{"formula": "monoclinic ZrNbGaGe3", "sg": "C2, monoclinic", "case": "(100) surface plane", "xc": "r²SCAN", "work function [eV]": 4.17}